First-principles data

PBEsol on rescaled r2SCAN geometries run on RuAl (Pm-3m, no. 221), freestanding 0.84 nm (110) film, 4 atomic layers, 300 K, current along [001] (remark: not checked against measurements; functionals differ widely on its moments) finished: width-normalised ballistic conductance for a chemical potential shift of -0.2 eV = 11.8 G₀/nm, width-normalised ballistic conductance for a chemical potential shift of -0.1 eV = 11.7 G₀/nm, width-normalised ballistic conductance for a chemical potential shift of +0.1 eV = 13.2 G₀/nm, width-normalised ballistic conductance for a chemical potential shift of +0.2 eV = 11.9 G₀/nm
RPBE on rescaled r2SCAN geometries run on CoSi2 (Fm-3m), free-standing 0.31 nm thick (111) film, 3 atomic layers, both faces Si-terminated and cut 0.77 Å above the next Co layer, 300 K, current along [1-21] (remark: not checked against measurements) finished: ballistic-limit G/W = 4.35 G₀/nm, ballistic conductance per unit cross-sectional area = 1.08 ×10¹⁵ S/m², ballistic G/A as a fraction of the bulk value = 1.36, σ/σ_bulk (same constant τ) = 1.48
RPBE on rescaled r2SCAN geometries run on Mo (Im-3m, no. 229), freestanding 1.12 nm (110) film, 5 atomic layers, with 7.1 Cl atoms/nm² adsorbed in an ordered layer on the top face, 300 K, current along [001] (remark: not checked against measurements; the adsorbed atoms are so close that they probably repel and overlap) finished: width-normalised ballistic conductance for a chemical potential shift of -0.2 eV = 15.1 G₀/nm, width-normalised ballistic conductance for a chemical potential shift of -0.1 eV = 14.2 G₀/nm, width-normalised ballistic conductance for a chemical potential shift of +0.1 eV = 14.2 G₀/nm, width-normalised ballistic conductance for a chemical potential shift of +0.2 eV = 15.5 G₀/nm
PBEsol on rescaled r2SCAN geometries run on Rh (Fm-3m), free-standing 1.21 nm thick (110) film, 9 atomic layers, with 9.8 Cl atoms/nm² adsorbed in an ordered layer on the top face, 300 K, current along [1-10] (remark: not checked against measurements; functionals differ widely on its moments; the adsorbed atoms are so close that they probably repel and overlap) finished: ballistic-limit G/W = 25.6 G₀/nm, ballistic conductance per unit cross-sectional area = 1.65 ×10¹⁵ S/m², ballistic G/A as a fraction of the bulk value = 0.708, σ/σ_bulk (same constant τ) = 0.521, ballistic conductance ratio G/G_clean (same crystallographic direction) = 0.938
RPBE on rescaled PBEsol geometries run on CoAl (Pm-3m, no. 221), freestanding 1.2 nm (110) film, 6 atomic layers, with 8.9 O atoms/nm² adsorbed in an ordered layer on the top face, 300 K, current along [001] (remark: not checked against measurements) finished: width-normalised ballistic conductance for a chemical potential shift of -0.2 eV = 10.6 G₀/nm, width-normalised ballistic conductance for a chemical potential shift of -0.1 eV = 10.9 G₀/nm, width-normalised ballistic conductance for a chemical potential shift of +0.1 eV = 10.0 G₀/nm, width-normalised ballistic conductance for a chemical potential shift of +0.2 eV = 9.21 G₀/nm
DFT-r2SCAN run on TiSi (Pnma, no. 62), freestanding 0.65 nm (100) film, 8 atomic layers, both faces Ti-terminated and cut 0.86 Å above the next Si layer, 300 K, current along [001] (remark: not checked against measurements; very sensitive to the Fermi level) finished: ballistic-limit G/W = 0.417 G₀/nm, ballistic conductance per unit cross-sectional area = 0.0496 ×10¹⁵ S/m², ballistic G/A as a fraction of the bulk value = 0.214, σ/σ_bulk (same constant τ) = 0.0915
DFT-r2SCAN run on Cu (Fm-3m, no. 225), freestanding 4.95 nm (111) film, 24 atomic layers, 300 K, current along [1-21] (remark: not checked against measurements) finished: ballistic-limit G/W = 68.7 G₀/nm, ballistic conductance per unit cross-sectional area = 1.07 ×10¹⁵ S/m², ballistic G/A as a fraction of the bulk value = 0.952, σ/σ_bulk (same constant τ) = 0.928
DFT-r2SCAN run on TaN (P-6m2, no. 187), freestanding 1.27 nm (10-10) film, 10 atomic layers, unlike faces with the top one Ta-terminated, 300 K, current along [1-210] (remark: not checked against measurements; a slightly lower magnetic state may exist) finished: ballistic-limit G/W = 8.26 G₀/nm, ballistic conductance per unit cross-sectional area = 0.503 ×10¹⁵ S/m², ballistic G/A as a fraction of the bulk value = 14.1, σ/σ_bulk (same constant τ) = 13.4
RPBE on rescaled r2SCAN geometries run on NiSi (Pnma), free-standing 0.67 nm thick (010) film, 4 atomic layers, with 3.5 H atoms/nm² adsorbed in an ordered layer on the top face, 300 K, current along [001] (remark: not checked against measurements) finished: ballistic-limit G/W = 2.81 G₀/nm, ballistic conductance per unit cross-sectional area = 0.322 ×10¹⁵ S/m², ballistic G/A as a fraction of the bulk value = 0.657, σ/σ_bulk (same constant τ) = 0.324, ballistic conductance ratio G/G_clean (same crystallographic direction) = 0.705
RPBE on rescaled r2SCAN geometries run on RuSi (Pm-3m, no. 221), freestanding 1.09 nm (111) film, 13 atomic layers, both faces Si-terminated, 300 K, current along [10-1] (remark: not checked against measurements) finished: ballistic-limit G/W = 7.28 G₀/nm, ballistic conductance per unit cross-sectional area = 0.510 ×10¹⁵ S/m², ballistic G/A as a fraction of the bulk value = 1.16, σ/σ_bulk (same constant τ) = 0.843
PBEsol + non-self-consistent spin-orbit coupling on rescaled r2SCAN geometries run on MoP (P-6m2), free-standing 0.8 nm thick (0001) film, 5 atomic layers, both faces Mo-terminated, with 5.5 H atoms/nm² adsorbed in an ordered layer on the top face, 300 K, current along [1-100] (remark: not checked against measurements; functionals differ widely on its moments) finished: width-normalised ballistic conductance for a chemical potential shift of -0.2 eV = 8.07 G₀/nm, width-normalised ballistic conductance for a chemical potential shift of -0.1 eV = 8.53 G₀/nm, width-normalised ballistic conductance for a chemical potential shift of +0.1 eV = 6.70 G₀/nm, width-normalised ballistic conductance for a chemical potential shift of +0.2 eV = 6.11 G₀/nm
DFT-r2SCAN run on Ru (P6_3/mmc, no. 194), freestanding 2.35 nm (10-10) film, 20 atomic layers, both faces Ru-terminated and cut 0.78 Å above the next layer, 300 K, current along [1-210] (remark: not checked against measurements; magnetic here, unlike the bulk, perhaps spuriously; functionals differ widely on its moments) finished: ballistic-limit G/W = 37.1 G₀/nm, ballistic conductance per unit cross-sectional area = 1.22 ×10¹⁵ S/m², ballistic G/A as a fraction of the bulk value = 0.840, σ/σ_bulk (same constant τ) = 0.694, fraction of the ballistic conductance carried by the more conductive spin channel = 50 %
DFT-r2SCAN run on Au (Fm-3m, no. 225), freestanding 1.75 nm (110) film, 12 atomic layers, 300 K, current along [1-10] (remark: not checked against measurements) finished: ballistic-limit G/W = 20.5 G₀/nm, ballistic conductance per unit cross-sectional area = 0.909 ×10¹⁵ S/m², ballistic G/A as a fraction of the bulk value = 1.01, σ/σ_bulk (same constant τ) = 0.940
PBEsol on rescaled r2SCAN geometries run on Ir (Fm-3m, no. 225), freestanding 1.16 nm (100) film, 6 atomic layers, with 6.7 N atoms/nm² adsorbed in an ordered layer on the top face, 300 K, current along [011] (remark: not checked against measurements) finished: width-normalised ballistic conductance for a chemical potential shift of -0.2 eV = 19.2 G₀/nm, width-normalised ballistic conductance for a chemical potential shift of -0.1 eV = 17.6 G₀/nm, width-normalised ballistic conductance for a chemical potential shift of +0.1 eV = 19.3 G₀/nm, width-normalised ballistic conductance for a chemical potential shift of +0.2 eV = 19.2 G₀/nm
RPBE on rescaled r2SCAN geometries run on Ru2Si (Pnma, no. 62), freestanding 0.62 nm (001) film, 10 atomic layers, both faces Si-terminated and cut 0.24 Å above the next Ru layer, 300 K, current along [100] (remark: not checked against measurements) finished: ballistic-limit G/W = 4.99 G₀/nm, ballistic conductance per unit cross-sectional area = 0.621 ×10¹⁵ S/m², ballistic G/A as a fraction of the bulk value = 1.24, σ/σ_bulk (same constant τ) = 1.56
RPBE on rescaled r2SCAN geometries run on WC (P-6m2, no. 187), freestanding 0.76 nm (10-10) film, 6 atomic layers, unlike faces with the top one C-terminated, 300 K, current along [0001] (remark: not checked against measurements; a lower magnetic state may have been missed; functionals differ widely on its moments) finished: width-normalised ballistic conductance for a chemical potential shift of -0.2 eV = 8.59 G₀/nm, width-normalised ballistic conductance for a chemical potential shift of -0.1 eV = 9.50 G₀/nm, width-normalised ballistic conductance for a chemical potential shift of +0.1 eV = 9.99 G₀/nm, width-normalised ballistic conductance for a chemical potential shift of +0.2 eV = 9.23 G₀/nm
RPBE on rescaled r2SCAN geometries run on Al3Sc (Pm-3m, no. 221), freestanding 3.06 nm (100) film, 15 atomic layers, both faces Al-terminated, 300 K, current along [011] (remark: not checked against measurements) finished: ballistic-limit G/W = 20.7 G₀/nm, ballistic conductance per unit cross-sectional area = 0.516 ×10¹⁵ S/m², ballistic G/A as a fraction of the bulk value = 0.918, σ/σ_bulk (same constant τ) = 0.877
PBEsol + non-self-consistent spin-orbit coupling on rescaled r2SCAN geometries run on IrAl (Pm-3m, no. 221), freestanding 1.06 nm (110) film, 5 atomic layers, with 7.9 H atoms/nm² adsorbed in an ordered layer on the top face, 300 K, current along [1-10] (remark: not checked against measurements) finished: ballistic-limit G/W = 5.73 G₀/nm, ballistic conductance per unit cross-sectional area = 0.420 ×10¹⁵ S/m², ballistic G/A as a fraction of the bulk value = 1.37, σ/σ_bulk (same constant τ) = 1.43, ballistic conductance ratio G/G_clean (same crystallographic direction) = 1.10
DFT-r2SCAN run on MoSi2 (I4/mmm), free-standing 1.13 nm thick (110) film, 5 atomic layers, 300 K, current along [1-1-1] (remark: not checked against measurements) finished: width-normalised ballistic conductance for a chemical potential shift of -0.2 eV = 5.34 G₀/nm, width-normalised ballistic conductance for a chemical potential shift of -0.1 eV = 4.87 G₀/nm, width-normalised ballistic conductance for a chemical potential shift of +0.1 eV = 4.94 G₀/nm, width-normalised ballistic conductance for a chemical potential shift of +0.2 eV = 5.92 G₀/nm
PBEsol + non-self-consistent spin-orbit coupling on rescaled r2SCAN geometries run on RhAl (Pm-3m, no. 221), freestanding 4 nm (110) film, 19 atomic layers, 300 K, current along [001] (remark: not checked against measurements) finished: ballistic-limit G/W = 24.9 G₀/nm, ballistic conductance per unit cross-sectional area = 0.483 ×10¹⁵ S/m², ballistic G/A as a fraction of the bulk value = 1.01, σ/σ_bulk (same constant τ) = 0.866
RPBE on rescaled r2SCAN geometries run on CuAl2 (I4/mcm, no. 140), freestanding 1.1 nm (100) film, 11 atomic layers, both faces Al-terminated and cut 1.09 Å above the next Al layer, 300 K, current along [010] (remark: not checked against measurements) finished: ballistic-limit G/W = 12.7 G₀/nm, ballistic conductance per unit cross-sectional area = 0.881 ×10¹⁵ S/m², ballistic G/A as a fraction of the bulk value = 0.934, σ/σ_bulk (same constant τ) = 0.787
r2SCAN on rescaled PBEsol geometries run on Pt (Fm-3m), free-standing 2.94 nm thick (111) film, 13 atomic layers, 300 K, current along [1-21] (remark: not checked against measurements) finished: ballistic-limit G/W = 64.9 G₀/nm, ballistic conductance per unit cross-sectional area = 1.70 ×10¹⁵ S/m², ballistic G/A as a fraction of the bulk value = 0.825, σ/σ_bulk (same constant τ) = 0.714
RPBE on rescaled r2SCAN geometries run on TaSi2 (P6_222, no. 180), freestanding 0.44 nm (0001) film, 2 atomic layers, 300 K, current along [11-20] (remark: not checked against measurements) finished: width-normalised ballistic conductance for a chemical potential shift of -0.2 eV = 3.77 G₀/nm, width-normalised ballistic conductance for a chemical potential shift of -0.1 eV = 4.03 G₀/nm, width-normalised ballistic conductance for a chemical potential shift of +0.1 eV = 3.72 G₀/nm, width-normalised ballistic conductance for a chemical potential shift of +0.2 eV = 3.21 G₀/nm
DFT-r2SCAN run on TiSi2 (Fddd, no. 70), freestanding 1.98 nm (111) film, with a the shortest axis and c the longest, 32 atomic layers, both faces Si-terminated and cut 0.28 Å above the next Si layer, 300 K, current along [10-1] (remark: not checked against measurements; partly reconstructed from the ideal cut) finished: width-normalised ballistic conductance for a chemical potential shift of -0.2 eV = 12.0 G₀/nm, width-normalised ballistic conductance for a chemical potential shift of -0.1 eV = 11.9 G₀/nm, width-normalised ballistic conductance for a chemical potential shift of +0.1 eV = 9.45 G₀/nm, width-normalised ballistic conductance for a chemical potential shift of +0.2 eV = 8.89 G₀/nm